DFT results

[HSE06] monoclinic CdZn₃W₄O₁₆ in No. 3, (100) biaxial strain, ε = +2%: calculated Eg^dir = 4.527 eV
[vdW-DF-C09] Ca3SeSi3 in Cmmm: ω_max(Γ) of the simulation cell = 601.7 cm^-1
[HSE06] tetragonal CsMnSe₂ in No. 119: calculated bandgap energy = 0.00 eV
[PBEsol] monoclinic Cu₂CdSnS₂Te₂ in No. 5: formation energy = -0.29 eV/atom